First-principles data

tetragonal CdMnO3 [I4/mcm]; optPBE-vdW (remark: not the ground state); density of states within about 0.2 eV of the Fermi energy 0.086 states/eV per atom; spin polarization near the Fermi level 87.96 %; maximum site-projected spin moment 2.685 μB
C15 ZrFe2; HISS; density of states within about 0.2 eV of the Fermi energy 0.379 states/eV per atom; spin polarization near the Fermi level 50.12 %; maximum site-projected spin moment 2.936 μB; vs experiment: ordered moment = 1.56 μB (MgCu2 type, for Fe)
cubic VMnFeAl [F-43m]; PBEsol+SOC; density of states within about 0.2 eV of the Fermi energy 0.722 states/eV per atom; maximum site-projected spin moment 0.805 μB; largest orbital moment magnitude on any atom 0.024 μB
rhombohedral Y3C2 [R-3m], under 0.5 GPa; mBEEF; density of states within about 0.2 eV of the Fermi energy 0.263 states/eV per atom
tetragonal TaNbTe [P4mm]; HSE06+D3(BJ); density of states within about 0.2 eV of the Fermi energy 0.532 states/eV per atom; polycrystalline shear modulus in the Voigt-Reuss-Hill approximation 52.40 GPa; E_VRH 135.6 GPa; single-crystal elastic constant C11 246.8 GPa; single-crystal elastic constant C12 129.8 GPa; single-crystal elastic constant C13 53.92 GPa
tetragonal NiSiP2 [P-4m2], biaxial ε∥ = +1%, (001) plane; r2SCAN; density of states within about 0.2 eV of the Fermi energy 0.419 states/eV per atom; average Fermi velocity 5.118 10⁵ m/s; energy relative to the unstrained structure 1.398 meV/atom; average of the two in-plane principal stresses (tension taken as positive) 1.177 GPa
PbHgSe2 [Amm2], at 4 GPa; LDA; density of states within about 0.2 eV of the Fermi energy 0.309 states/eV per atom; average Fermi velocity 4.654 10⁵ m/s
trigonal HgMnTe2 [P3m1]; LDA+SOC (remark: not the ground state); density of states within about 0.2 eV of the Fermi energy 0.293 states/eV per atom; average Fermi velocity 2.260 10⁵ m/s; maximum site-projected spin moment 4.194 μB
V2TiSi2C5 [P3m1], +1% biaxial strain in the (0001) plane, other dimensions held; r2SCAN (remark: doubtful: the average over energy may be far from the value at the Fermi level itself, and can even change the other way); density of states within about 0.2 eV of the Fermi energy 0.417 states/eV per atom
hexagonal Fe3Sn [P6_3/mmc], +1% strain applied along the [1-100] axis; HISS; density of states within about 0.2 eV of the Fermi energy 0.266 states/eV per atom; spin polarization near the Fermi level -16.65 %
trigonal Pt2Pd3Si4 [P3m1], under 10 GPa; r2SCAN+D3(BJ)-ATM+SOC; density of states within about 0.2 eV of the Fermi energy 0.337 states/eV per atom
Hf5Mo4 [P-3m1]; WC; density of states within about 0.2 eV of the Fermi energy 1.160 states/eV per atom
orthorhombic Ru3Ni [Pmm2], biaxial ε∥ = -1.5%, (001) plane; PBEsol; density of states within about 0.2 eV of the Fermi energy 1.011 states/eV per atom; average Fermi velocity 3.465 10⁵ m/s; energy relative to the unstrained structure 11.56 meV/atom; average of the two in-plane principal stresses (tension taken as positive) -9.462 GPa
Nb2PtPd3 [Pmm2]; LDA; density of states within about 0.2 eV of the Fermi energy 0.628 states/eV per atom
rhombohedral NbSnPtTe6 [R3]; rVV10; density of states within about 0.2 eV of the Fermi energy 0.496 states/eV per atom
ZnFe2Se4 [C2/m]; HSE06; density of states within about 0.2 eV of the Fermi energy 0.345 states/eV per atom; spin polarization near the Fermi level 99.86 %; maximum site-projected spin moment 3.349 μB